Computed values

SnCa2GeF8 in P4mm; r2SCAN+SOC (remark: doubtful: the result may have an error that comes from the set-up or the analysis); conduction-band effective mass: 0.74 m_e
YSeH in P-6m2; DFT (LDA); conduction-band effective mass: 0.26 m_e
AlIn5As6 in P-4m2, P = 6 GPa; GLLB-SC; conduction-band effective mass: 0.05 m_e
TaGaCa2N4 in P4mm; DFT-PBEsol (remark: doubtful); conduction-band effective mass: 0.38 m_e
Mg2SiGeO6 in Cm, [010], [100] shear strain component = +1.12%; DFT-PBEsol; conduction-band effective mass: 0.37 m_e
Li8SnO6 in R-3, at 9 GPa; SCAN; conduction-band effective mass: 0.68 m_e
AlGaP2 in P3m1; DFT-r2SCAN; conduction-band effective mass: 0.35 m_e
Al5P4As in I-4, -3% biaxial strain in the (001) plane, other dimensions held; DFT-r2SCAN; conduction-band effective mass: 0.31 m_e
Si5GeN8 in Pm, under biaxial strain of -3% in the (001) plane; DFT-PBE (remark: doubtful); conduction-band effective mass: 0.84 m_e
rock-salt strontium sulfide, P = 3 GPa; TASK; conduction-band effective mass: 0.42 m_e
Li6MnO4 in P63mc; DFT-PBEsol; conduction-band effective mass: 1.03 m_e
hafnium trisulfide in P21/m; DFT (LDA); conduction-band effective mass: 0.61 m_e
Zn3HgS4 in P3m1, under biaxial strain of +0.75% in the (0001) plane; DFT-PBE; conduction-band effective mass: 0.12 m_e
SnTiPb2O6 in P4/mmm; DFT-r2SCAN (remark: doubtful); conduction-band effective mass: 0.78 m_e
SnRb4O4 in P-1, +3% strain applied along the [100] axis; SCAN; conduction-band effective mass: 0.41 m_e
SnGeSe2 in P21/m; rev-vdW-DF2 (remark: doubtful); conduction-band effective mass: 0.21 m_e
Si3GeO8 in C2; DFT-PBEsol; conduction-band effective mass: 0.59 m_e
GaB3N3As in Pmm2; MS2 (remark: doubtful); conduction-band effective mass: 0.65 m_e
ZrGe3O8 in C222, -1% biaxial strain in the (100) plane; DFT-PBE; conduction-band effective mass: 0.36 m_e
InSc2N3 in P-3m1, [0001], [1-100] shear strain component = +2.4%; DFT-PBE (remark: doubtful); conduction-band effective mass: 0.37 m_e
AlGaAsSb in R3m, P = 1 GPa; DFT-PBE; conduction-band effective mass: 0.06 m_e
SnPbO2 in P4mm; GLLB-SC; conduction-band effective mass: 0.30 m_e
PbCdO2 in P4mm; vdW-DF-C09; conduction-band effective mass: 0.56 m_e
Ge3Si3N8 in R3, +2.4% biaxial strain in the (10-10) plane, other dimensions held; DFT-PBE; conduction-band effective mass: 0.30 m_e